## alpha-Al2O3 [R-3c, No. 167], O_i-O_i complex, charge state -2
r2SCAN results
remark: such values missed their lab check
initial-state O 1s binding-energy shift from the perfect crystal (one atom 3.1 Å from the defect's centre): -1.01 eV
initial-state O 1s binding-energy shift from the perfect crystal (one atom 3.2 Å from the defect's centre): -1.72 eV
initial-state O 1s binding-energy shift from the perfect crystal (one atom 3.4 Å from the defect's centre): -2.12 eV
initial-state O 1s binding-energy shift from the perfect crystal (one atom 3.8 Å from the defect's centre): -1.13 eV

## alpha-quartz SiO2 [P3221], vacancy of O next to a vacancy of O, charge +2
r2SCAN results
remark: such values missed their lab check; an unsure alignment
initial-state O 1s binding-energy shift from the perfect crystal (one atom 2.4 Å from the defect's centre): 1.91 eV
initial-state O 1s binding-energy shift from the perfect crystal (one atom 2.6 Å from the defect's centre): 1.87 eV
initial-state O 1s binding-energy shift from the perfect crystal (one atom 2.7 Å from the defect's centre): 1.79 eV
initial-state O 1s binding-energy shift from the perfect crystal (one atom 2.8 Å from the defect's centre): 2.51 eV
initial-state O 1s binding-energy shift from the perfect crystal (one atom 3.0 Å from the defect's centre): 2.56 eV
initial-state O 1s binding-energy shift from the perfect crystal (one atom 4.3 Å from the defect's centre): 3.89 eV